r²SCAN predicts that Ni replacing Si at the Σ5 (310) symmetric tilt boundary about [001] in fluorite-structured NiSi2 (substituting on the most open Si site, one antisite atom per 0.92 nm²) (remark: not checked against measurements) has a bulk-to-segregation-site energy difference for the solute, substitutional in bulk NiSi2 as reference (negative = exothermic segregation) of 0.55 eV.